Simulation summary

Si-I, V_Si–B_Si complex, charge 0, spin 1/2, about Cs symmetry, nucleus: Si with 3 Si at 2.37 to 2.47 Å, 3.7 Å from the atom with the most spin, mean of 2 alike
functional: DD-PBE0 on HSE06 geometries
integrated spin magnetization in the atom's Voronoi volume: 0.039 electrons

alpha-quartz SiO2 (P3221), Re on Si's site, charge -1, spin 2, about C2 symmetry, nucleus: Si with 4 O at 1.57 to 1.63 Å, 3.31 Å from the atom with the most spin, mean of 2 alike
functional: hybrid DFT (HSE06)
remark: the ground state is unsure
integrated spin magnetization in the atom's Voronoi volume: 0.014 electrons
s contribution to the site's PAW-sphere spin magnetisation: 0.004 electrons
p-projected spin magnetization within the atom's PAW sphere: 0.006 electrons
N_d↑ − N_d↓ in the atom's PAW sphere: 0.005 electrons